DFT results

r²SCAN gives HfScB₄ (Immm, No. 71) (remark: doubtful: it includes the strain energy of another functional's geometry) an energy of mixing from HfB2 and ScB2 in the P6/mmm structure of -15.36 meV/atom.